Computed values

terbium chromate(V) [I4_122, no. 98] | r2SCAN+U | B/G ratio 2.80 | compressional wave velocity 6.03 km/s | shear wave velocity 2.97 km/s | average sound velocity 3.33 km/s | Debye characteristic temperature 419 K | theoretical minimum κL 1.2 W/(m·K)
barium niobium vanadium oxide (Ba4Nb3VO12) [Im-3m, no. 229] | r2SCAN+U (remark: metallic, and in good metals electrons carry most of the heat) | B/G ratio 1.62 | compressional wave velocity 6.67 km/s | shear wave velocity 3.88 km/s | average sound velocity 4.31 km/s | Debye characteristic temperature 536 K | theoretical minimum κL 1.4 W/(m·K)
Ru-Rh compound RuRh4 [I4/m, no. 87] | r2SCAN (remark: metallic, and in good metals electrons carry most of the heat) | B/G ratio 1.66 | compressional wave velocity 6.53 km/s | shear wave velocity 3.77 km/s | average sound velocity 4.19 km/s | Debye characteristic temperature 521 K | theoretical minimum κL 1.4 W/(m·K) [experiment: Rh0.8Ru0.2 (alloy, Fm-3m): Debye temperature 454.7 K (calorimetric, from 1.4 to 4.2 K data, low-temperature specific heat)]
TaCrP [P-62m] | r2SCAN (remark: metallic, and in good metals electrons carry most of the heat) | B/G ratio 1.71 | compressional wave velocity 5.94 km/s | shear wave velocity 3.41 km/s | average sound velocity 3.78 km/s | Debye characteristic temperature 474 K | theoretical minimum κL 1.3 W/(m·K)